Calculated properties

compound	system	method	shortest bond length from Ca to the ligand's carboxyl O [Å]	longest bond length from Ca to the ligand's carboxyl O [Å]	shortest bond length from Ca to water [Å]	longest bond length from Ca to water [Å]
[Ca(C2H4NO2)(H2O)5]⁺(aq)	pentagonal bipyramidal, singlet, ligand bound by 2 carboxyl O; ligand, in any protonation state: glycinate	B3LYP-D4/C-PCM with no outer waters	2.445	2.452	2.391	2.441